DFT results

r2SCAN (on a learned potential's structures, which DFT didn't relax again where its forces were small, with any size correction from that potential's own relaxations) predicts that monoclinic Sr2Ca7N6 in Cm, #8 (ion: Ca, by: vacancy, directions: 1) (remark: here with no correction for the supercell's size) has a migration barrier for Ca by vacancies along the easiest path of 0.59 eV.